Calculated properties

According to PBEsol, intermetallic MnFe2Pt [R-3m, No. 166] (remark: not the ground state; without LO-TO splitting) has an ω_max(Γ) of 298 cm^-1.
According to PBEsol, intermetallic Co2NiIn2 [R3m, No. 160] (same cell size and shape as Co2NiAl2) (remark: without LO-TO splitting) has an ω_max(Γ) of 335 cm^-1.